First-principles data

PET-OMat-S (machine-learned potential) run on KOs2S6 [Fd-3m], at 8 GPa finished: volume = 21.4 Å3/atom